First-principles data

Ag4Au4SeS3 (Cm); LDA (remark: doubtful: it includes the strain energy of another functional's geometry); ΔE_mix vs. P21/m AgAuS and P21/m AgAuSe 4.892 meV per atom